First-principles data

When O on N's site next to Zr on Al's site in wurtzite AlN (P63mc) (charge -2) is calculated with DFT-r2SCAN, the Bader charge of Al (mean over 2 atoms 2.0 Å from the defect's centre) is 2.21 e, the Bader charge of Al (one atom 2.5 Å from the defect's centre) is 1.35 e, the Bader charge of N (one atom 2.5 Å from the defect's centre) is -2.24 e, the Bader charge of N (one atom 2.7 Å from the defect's centre) is -2.40 e, the Bader charge of Al (one atom 2.9 Å from the defect's centre) is 2.40 e and the Bader charge of N (one atom 3.0 Å from the defect's centre, the lower in value of 2 sorts there) is -2.36 e. When a surface Al atom (bonded to 7 Al, and to C of the adsorbate; 0.2 Å above the adsorbate-free surface's top heavy atom) beside the adsorbed product of the step OMe* → H2C=O* + H* (earlier: OMe is adsorbed alone) on bare Al(111) slab (θ = 0.91 nm⁻²) is calculated with r2SCAN on r2SCAN+rVV10 geometries (remark: the product may have lower forms), the Bader charge of Al (ground state) is 0.95 e and the Bader charge of Al (with the core hole, counting its charge) is -0.33 e. We ran DFT-r2SCAN on an Al atom (bonded to 1 Cl at 2.24 Å and 8 Ti at 2.66 to 3.20 Å; bonded to the added Cl; 0.3 Å into the electrode from the electrode's outer plane) at Cl on O's site (1.9 Å into the amorphous HfO2 from the electrode's outer plane) in a stack of amorphous HfO2 sandwiched between Ti3AlC(001) electrodes (remark: one small model of the interface; the stack's own moments are left out) and found that its Bader charge of Al (ground state) is -0.54 e. We ran r2SCAN on r2SCAN+rVV10 geometries on an Al atom (in CH3AlCl; bonded to C and Cl, and to 2 N and Ga of the surface) of reacted AlMe2Cl (split into CH3AlCl (on Ga and N) and CH3 (on Ga)) on bare GaN(10-10) (coverage 1.01 per nm²) (remark: other products may be lower) and found that its Bader charge of Al (ground state) is 2.34 e, its Bader charge of Al (with the core hole, counting its charge) is 2.42 e and its adsorbate's gain of Bader electrons with the core hole (which overstates the charge transfer) is 0.45. When an Al atom (in C2H6Al; bonded to 2 C, and to 2 O of the surface) of the adsorbed product of the step O-H* + AlMe3 → O-AlMe2* + CH4 on hexagonal La2O3(0001) hydroxylated to 10.0 OH groups/nm² (θ = 0.83 nm⁻²) is calculated with r2SCAN on r2SCAN+rVV10 geometries (remark: one of several forms of this termination; the surface is metastable, as it has a lower form; the product may have lower forms; a little less sure, as it converged slowly), the Bader charge of Al (with the core hole, counting its charge) is 2.59 e and the adsorbate's gain of Bader electrons with the core hole (which overstates the charge transfer) is 0.29.